DFT results

rock-salt ZrN (Fm-3m), (001) surface, 6.8 Å film | rev-vdW-DF2 | electron work function 2.5 eV; vs experiment: ZrN (Fm-3m): work function = 3.9 eV